Antimony incorporated on the selenium sublattice (SbSe) in AgTlSe (silver thallium selenide) [#62] (substituted fraction x = 1/8) was studied in PBE (remark: doubtful), where its net magnetic moment of the simulation cell (spin only) equals 0.283 μB and its largest atomic spin magnetic moment equals 0.046 μB.
Arsenic incorporated on the sulfur sublattice (AsS) (site 3 of 4) in WMoS4 (tungsten molybdenum sulfide) [#160] (+1% biaxial strain in the (0001) plane, 1/16 doping) was studied in PBE+D3(BJ), where its a-axis length equals 3.185 Å, its cell length c equals 35.30 Å, its mean dopant-site bond length (CN = 3) equals 2.536 Å and its volumetric strain based on volume per atom equals -1.624 %.